First-principles data

Cu_Mo in free-standing monolayer 2H-MoTe2 by HSE06 (remark: such sites, shapes and spins missed their lab check) => nearest-neighbor distance of the Cu atom (to Te) in the -1 charge state 2.51 Å, Bader charge of the Cu atom in charge state -1 0.13 e, nearest-neighbor distance of the Cu atom (to Te) in the -2 charge state 2.50 Å, Bader charge of the Cu atom in charge state -2 0.14 e